Simulation summary

1. AuAl [Pnma], (210) surface: r²SCAN workfunction 4.59 eV